Calculated properties

| formula | system | functional | remark | result |
|---|---|---|---|---|
| dissociation of an isolated WO$_2$Cl$_2$ molecule into WOCl$_2$ and O⁻ upon capture of a free electron | - | B2GP-PLYP-D3(BJ)//ωB97X-D3(BJ) | not checked against measurements; a ground state's spin is unsure | 0 K thermochemical threshold energy 5.95 eV |
| bare TiN(100) | MoCl5 adsorbed on a full inhibitor layer of acetic acid (bound by AcOH → C2H3O2* + ½ H2; 5.6 per nm²), less one molecule per cell,, 1.78 nm² cell | optB88-vdW//r²SCAN+rVV10 | not checked against measurements | molecular ΔE$_{ads}$ (negative for binding) -3.20 eV |
| sp²-bonded amorphous BN with a single In interstitial | Fermi level at mid-gap | DD-PBE0 on r²SCAN geometries | not checked against measurements; the glass is a bond-switching model | most stable charge state 1 e |
| Br-doped 2H-WS$_2$ (P63/mmc) with 1% of S sites substituted (3.7×10²⁰ cm⁻³) | bulk layered crystal, periodic array of neutral dopants, at the undoped r2SCAN+rVV10 lattice, no spin-orbit coupling | LAK on r²SCAN+rVV10 geometries | not checked against measurements; its carriers are neither clearly free nor bound | ΔE$_V$ on doping (host-core aligned) -0.015 eV; Bloch spectral weight of the VB edge 99 %; Br contribution to the valence band maximum 0.1 %; spin splitting at the top of the valence band (E$_{minority}$ − E$_{majority}$) 0.015 eV |
| the gas-phase reaction CH3CH(CH3)CH2CH(CH3)CH3 → CH3CH(CH2)CH3 + CH3CHCH3 | - | rev-vdW-DF2//PBE0-D3(BJ) | - | reaction enthalpy at 298 K 345.3 kJ/mol |
| a rearranged form of hydroxylated hexagonal La2O3(0001), with OH, after adsorbing 6.7 HCl per nm² | 1.20 nm² cell | r²SCAN+rVV10 | a rebuilt layer, which a real surface needn't reach | vacuum level shift relative to the unmodified surface, referenced to the electrostatic potential deep in the slab 1.67 eV |
| F-43m 3C-SiC with In impurities filling 3.12% of the C sites (N_In = 1.5×10²¹ cm⁻³) | periodic array of neutral dopants, at the undoped r2SCAN lattice, no spin-orbit coupling | LAK on r²SCAN geometries | not checked against measurements | calculated mean energy of the second-lowest minority-spin impurity band in the gap (above the valence band edge) 2.05 eV; calculated bottom of the second-lowest minority-spin impurity band in the gap (above the valence band edge) 1.94 eV; calculated top of the second-lowest minority-spin impurity band in the gap (above the valence band edge) 2.28 eV; filling of the second-lowest minority-spin impurity band in the gap 51 %; share on In of the second-lowest minority-spin impurity band in the gap 31 %; proportion of the second-lowest in-gap impurity band localised on the neighbours of In (minority spin) 26 % |
| AlEt3 adsorbed on bare amorphous InGaZnO4 | coverage 0.86 per nm², reacted: split into AlC4H10 (on O) and C2H5 (on Ga), 1 Al-C bond opened | ωB97M-V//r²SCAN+rVV10 | not checked against measurements; one small patch, and a learned potential made the glass; counts from the monomer, though the vapour can be largely dimers; other products may be lower | reactive adsorption energy E$_{ads}$ vs. gas-phase adsorbate (more negative = stronger binding) -4.35 eV |